First-principles data

Task: estimate the optB88-vdW result for NaInO2 (R-3m).
Answer: ΔE_f -1.8 eV/atom

Task: estimate the HSE06 hybrid DFT result for Re4Si7 (Cm).
Answer: ΔE_f -0.5 eV/atom

As measured, Na2SO3 (P-3) has a formation enthalpy of -1100.8 kJ/mol (298 K).
Q: What does PBE0 give for sodium sulfite (P-3)?
A: The ΔE_f is -1.7 eV/atom.

As measured, CsH (Fm-3m) has a formation enthalpy of -54.2 kJ/mol (rock-salt, 298 K).
Q: What does vdW-DF2 give for rock-salt cesium hydride (Fm-3m)?
A: The ΔE_f is -0.3 eV/atom.